DFT results

Q: What does r2SCAN on HSE06 geometries give for Y incorporated on the La sublattice in hexagonal La2O3 (charge -1, spin 1/2, about Cs symmetry, nucleus: La with 7 O at 2.32 to 2.75 Å, 3.87 Å from the atom with the most spin) (remark: hardly checked against measurements for such a metal; the defect's images may have set the spin's place; the orbital term is left out, and may be large; the isotropic part lacks core polarization)?
A: The ¹³⁹La isotropic hyperfine coupling constant is 12.3 MHz and the anisotropic ¹³⁹La hyperfine coupling constant b (A∥ = a + 2b) is 0.27 MHz.